First-principles data

With TASK, we obtain for Ge on Si's site with added H near the interface of nitrided SiO2 on the polar faces of 4H-SiC (depth 3.2 Å into 4H-SiC measured from interface 1, the (0001) Si face of 4H-SiC facing nitrided SiO₂) (remark: one site in one model; the same calculation in HSE06 missed its lab check) a transition level above valence band of 4H-SiC (+1/-1) of 1.77 eV.